Calculated properties

According to r2SCAN, diffusion of interstitial fluorine in ZrB2 (zirconium diboride) (space group P6/mmm) (at the highest saddle for diffusion within the (001) plane, F next to 2 B) has a net Bader charge of fluorine of -0.98 e and a Bader atomic volume of fluorine of 7.5 Å3.
At the r²SCAN on r²SCAN+rVV10 geometries level, an F atom (in F5Mo; bonded to Mo; F-Mo 1.85 Å; one of 2 alike) of reacted MoF6 (split into F5MoO (with O from the slab, on Zn) and F (on Zn)) on pristine wurtzite ZnO(10-10) (coverage 0.75 per nm²) (remark: other products may be lower; less sure, as electrons probably drifted into a level that the hole pulls down) shows a q_Bader(F) with the core hole (hole charge included) of 0.05 e and a core-hole-induced increase in the adsorbate's Bader electron count (overestimates CT) of 0.26.
At the r2SCAN level, one F atom captured by the Nb monovacancy in NbN (niobium nitride) (space group P-6m2) (F next to 2 Nb and 4 N) shows a net Bader charge of fluorine of -0.71 e and a Bader atomic volume of fluorine of 8.8 Å3.
According to r²SCAN on r²SCAN+rVV10 geometries, an F atom (bonded to Si of the surface; F-surface Si 1.61 Å) of reacted XeF2 (split into Xe (with no bond to the surface) and 2 × F (on Si)) on bare Si0.5Ge0.5(100), with buckled dimers (p(2×2)) (coverage 0.82 per nm²) (remark: one random arrangement of the alloy; other products may be lower) has a ground-state QTAIM charge of F of -0.86 e, a q_Bader(F) with the core hole (hole charge included) of -0.06 e and a core-hole-induced increase in the adsorbate's Bader electron count (overestimates CT) of 0.17.
According to r²SCAN on r²SCAN+rVV10 geometries, an F atom (bonded to Hf; one of 4 alike) of intact adsorbed HfF4 on (0001)-oriented β-Si3N4 with 6.0 F per nm² and 6.0 NH per nm² (coverage 0.67 per nm²) has a ground-state QTAIM charge of F of -0.69 e, a q_Bader(F) with the core hole (hole charge included) of 0.06 e, a core-hole-induced increase in the adsorbate's Bader electron count (overestimates CT) of 0.05 and a range (max − min) of F 1s shifts over like atoms in the initial-state approximation of 0.23 eV.
According to r²SCAN on r²SCAN+rVV10 geometries, an F atom (bonded to Ti of the surface; one of 2 alike) of reacted F2 (split into 2 × F (on Ti)) on hydroxylated (001) surface of anatase TiO2 with 4.7 terminal OH groups per nm² (coverage 0.78 per nm²) (remark: the real surface's full reconstruction is left out; other products may be lower) has a ground-state QTAIM charge of F of -0.61 e, a q_Bader(F) with the core hole (hole charge included) of 0.05 e and a core-hole-induced increase in the adsorbate's Bader electron count (overestimates CT) of 0.33.
At the r²SCAN on r²SCAN+rVV10 geometries level, an F atom (bonded to Al of the surface) of the adsorbed product of the step WF6 → WF5* + F* on bare Al(111) (coverage 0.91 per nm²) (remark: the product may have lower forms) shows a ground-state QTAIM charge of F of -0.87 e, a q_Bader(F) with the core hole (hole charge included) of -0.07 e and a core-hole-induced increase in the adsorbate's Bader electron count (overestimates CT) of 0.36.
According to r²SCAN on r²SCAN+rVV10 geometries, an F atom (in a molecule with no bond to the surface; bonded to I; F-I 1.83 Å) of intact adsorbed IF5 on low-cristobalite SiO2 (101) facet terminated by single silanols at 4.9/nm² (coverage 0.61 per nm²) (remark: less sure, as electrons probably drifted into a level that the hole pulls down) has a q_Bader(F) with the core hole (hole charge included) of 0.07 e and a core-hole-induced increase in the adsorbate's Bader electron count (overestimates CT) of 0.14.
According to r²SCAN on r²SCAN+rVV10 geometries, an F atom (in F4Mo; bonded to Mo) of reacted MoF6 (split into F4Mo (on Al and N) and 2 × F (on Al)) on bare AlN(10-10) (coverage 1.08 per nm²) (remark: other products may be lower) has a ground-state QTAIM charge of F of -0.52 e.
According to r2SCAN, a single F atom inserted into amorphous Ta4N (in one cell, at the highest saddle of the easiest endless path, with nearby atoms Ta 2.11, Ta 2.15, Ta 2.25, Ta 2.34 Å away) (remark: a learned potential made the glass) has a Bader effective charge of F of -0.86 e, an approximate partial molar volume of fluorine (per atom) of 8.3 Å3 and a Δr_max over all host atoms (found for Ta) of 0.46 angstrom.
At the r²SCAN on r²SCAN+rVV10 geometries level, an F atom (in ClF, which has no bond to the surface; bonded to Cl; accepting an H bond from O) of reacted ClF3 (split into ClF (with no bond to the surface) and 2 × F (on Ge)) on Ge(100)-(2×1), with one OH and one H on each dimer, and every OH on the same side of the row (coverage 0.78 per nm²) (remark: other products may be lower) shows a ground-state QTAIM charge of F of -0.45 e.
At the r²SCAN on r²SCAN+rVV10 geometries level, an F atom (bonded to 2 Hf of the surface) of reacted WF6 (split into F5H2NW (with NH2 from the slab, on Hf and O) and F (on Hf)) on aminated monoclinic HfO2(001) slab with 3.8 NH2 and 3.8 OH per nm², both in bridge sites (coverage 0.95 per nm²) (remark: the surface is metastable, as it has a lower form; other products may be lower) shows a ground-state QTAIM charge of F of -0.75 e, a q_Bader(F) with the core hole (hole charge included) of -0.02 e and a core-hole-induced increase in the adsorbate's Bader electron count (overestimates CT) of 0.30.